First-principles data

elementary step ZnCl₂* + * → ZnCl* + Cl* on Co(0001) by optB88-vdW//rev-vdW-DF2 (remark: the same calculation in rev-vdW-DF2 missed its lab check; the saddle is mainly another motion than the bond's breaking; further bonds break past the saddle) -> intrinsic activation energy of the surface step, from the adsorbed reactant 0.02 eV, transition-state energy relative to the gas-phase reactant -1.57 eV
gas-phase reaction Ti(C5Me5)(OMe)3 + NH3 → Ti(C5Me5)(NH2)(OMe)2 + MeOH by transition-state theory on ωB97M-V//PBE0-D3(BJ) (remark: not checked against measurements; the saddle lies below the separated products; the barrier from the reactants' complex may be much higher) -> log10(k′/s⁻¹), with k′ the pseudo-first-order rate constant at 100 Pa co-reactant and 200 °C -5.3, log10(k′/s⁻¹), with k′ the pseudo-first-order rate constant at 100 Pa co-reactant and 300 °C -4.0, log10(k′/s⁻¹), with k′ the pseudo-first-order rate constant at 100 Pa co-reactant and 400 °C -3.1
dissociation of adsorbed CH₂OH into CHOH* and H* on Si-terminated t-WSi₂(112) (tetragonal) by RPBE//rev-vdW-DF2 (remark: not checked against measurements; the surface itself rearranges) -> ΔEr (each adsorbed species calculated separately) 0.30 eV
gas-phase protolysis Ir(MeCp)(chd) + CH3OH → Ir(CH3O)(chd) + MeCpH, MeCpH: 1-methylcyclopentadiene, chd: 1,3-cyclohexadiene by transition-state theory with Eckart tunneling on PW6B95-D3(BJ)//ωB97X-D3(BJ) (remark: the same calculation in ωB97M-V missed its lab check on rates) -> base-10 logarithm of the limiting high-pressure rate constant k∞ in cm³ molecule⁻¹ s⁻¹ at 100 °C -35.5, base-10 logarithm of the limiting high-pressure rate constant k∞ in cm³ molecule⁻¹ s⁻¹ at 200 °C -31.1, base-10 logarithm of the limiting high-pressure rate constant k∞ in cm³ molecule⁻¹ s⁻¹ at 300 °C -28.2, base-10 logarithm of the limiting high-pressure rate constant k∞ in cm³ molecule⁻¹ s⁻¹ at 400 °C -26.1
low-density amorphous InGaZnO₄ (5.24 g/cm³), O atom (bonded to 2 Ga and 1 Zn; 3.93 Å from the defect) at interstitial H (charge -1; as H on metal; nearest metals In at 1.8 Å, In at 2.8 Å, Ga at 3.0 Å, Zn at 3.2 Å and In at 3.3 Å) by LAK on r²SCAN geometries (remark: such values missed their lab check; a learned potential made the glass; usually not the lowest form at this charge; includes a lasting rearrangement of the glass) -> oxygen-17 quadrupolar coupling C_Q 4.90 MHz
formation of CH₃C* and adsorbed atomic carbon from CH₃CC* on Ru/Si-terminated RuSi(110) (structure type CsCl) by harmonic transition-state theory on rev-vdW-DF2 (remark: this method missed its lab check on barriers; a much lower path may exist) -> log10 of the forward rate constant in s⁻¹ at 200 °C -3.6, log10 of the forward rate constant in s⁻¹ at 300 °C -0.8, log10 of the forward rate constant in s⁻¹ at 400 °C 1.2, log10 kb (s⁻¹ per site, unit coverages) at 300 °C 4.3
NiSb3 (space group Im-3), r2SCAN structure by r²SCAN + Boltzmann transport with a constant relaxation time (remark: this method missed its lab check on Hall coefficients for a constant mean free path) -> normal Hall coefficient at 295 K (low field, negative for n-type conduction) -3.76 ×10⁻¹⁰ m³/C
BaCu2Ga (space group R-3m) by PBEsol + Boltzmann transport with electron-phonon scattering (remark: the same calculation in r2SCAN missed its lab check) -> phonon-limited electrical resistivity along a at 295 K 16.6 uOhm cm, c-axis phonon-limited resistivity at 295 K 101 uOhm cm, electron-phonon resistivity ρe-ph at 295 K (inverse of the orientationally averaged conductivity) 23.0 uOhm cm, electron mean free path λ at 295 K, from the ρλ product and the phonon-limited resistivity 5.46 nm
the gas-phase reaction SrEt2 → SrHEt + C2H4 by CCSD(T)//PBE0-D3(BJ) (remark: not checked against measurements) -> ΔH_rxn at 298 K 91.2 kJ mol⁻¹
single Co atom on free-standing graphene with a C monovacancy by r²SCAN+rVV10 (remark: not checked against measurements; leaving the opening costs more) -> through-plane migration barrier across the sheet from the landing site 2.78 eV
OH adlayer on Si-terminated NbSi₂(101̄2), in-plane cell area 1.53 nm² by optB88-vdW//rev-vdW-DF2 (remark: not checked against measurements; lies above a mixture of thinner and denser layers in rev-vdW-DF2) -> integral formation energy per adsorbate at 5.9 nm⁻², H₂O(g)/H₂(g) references -1.15 eV
Ga dangling bond (backed by two As and one O) with added H near the interface of Al2O3 on cation-terminated In0.5Ga0.5As(001), depth 0.4 Å in In₀.₅Ga₀.₅As from interface 1, upper cation-terminated In₀.₅Ga₀.₅As(001)/Al₂O₃ interface by HISS (remark: one site in one model; a lower structure may be missing; not checked against measurements) -> energy gain on capture of a free H atom (positive if bound) without change of the charge state 0 3.17 eV, binding energy (BE) relative to gas-phase atomic H (EF − E_VBM = 0 in In₀.₅Ga₀.₅As, positive means bound) 2.16 eV, energy gain on capture of a neutral H atom from vacuum (Fermi level at the centre of the In₀.₅Ga₀.₅As gap, positive if exothermic) 2.58 eV, hydrogen binding energy referenced to the isolated atom in the n-type limit (Fermi energy at the CBM of In₀.₅Ga₀.₅As, positive if favorable) 3.00 eV
Mn substituting for Cu at the Σ5 (310)[001] symmetric tilt grain boundary in θ-CuAl2, one solute atom per 0.91 nm² by PBEsol (remark: not checked against measurements) -> E_seg at the most stable segregation site, relative to a substitutional site in bulk CuAl₂ (negative if bound) 0.02 eV
reaction Ta((CH3)3CN)(N(CH3)2)3(NH2)* → Ta((CH3)3CN)(HN(CH3)2)(N(CH3)2)2(NH)* on N-terminated ε-TaN(10-11) by rev-vdW-DF2 -> breaking N-H bond distance at the TS 1.38 Å, N–H distance in the transition state, forming bond 1.34 Å, ν_imag of the transition state (magnitude, slab frozen) 1430 cm-1, net QTAIM charge on the adsorbate in the transition state -0.71 e, ZPE correction to Ea,fwd -0.11 eV
amorphous In-Ga-Zn-O (In:Ga:Zn = 4:2:3), O atom (bonded to 3 In and 1 Ga; 2.91 Å from the defect) at an O vacancy (charge +2; the missing O was bonded to 2 In, 1 Ga and 1 Zn; nearest metals Zn at 1.8 Å, Ga at 2.5 Å, In at 2.6 Å, In at 2.7 Å and Zn at 3.5 Å) by LAK on r²SCAN geometries (remark: such values missed their lab check; a learned potential made the glass; the structure isn't a minimum in HSE06) -> oxygen-17 quadrupolar coupling C_Q 2.40 MHz
the gas-phase reaction HfCpCl3 + Si(OH)(CH3)(OSiH3)2 → Hf(OSi(CH3)(OSiH3)2)Cl3 + CpH, second reactant: a molecular model of a silanol beside a methyl; surface modeled: a low-k organosilicate by ωB97X-D3(BJ) -> newly formed Hf–O bond distance in product 1 1.91 Å, Hf-O Mayer BO (bond formed, product 1) 1.11, partial atomic charge (Hirshfeld) on Hf in product 1 0.69 e, new H–C bond length in the second product 1.11 Å, Mayer bond index for the H-C bond formed in the second product 0.92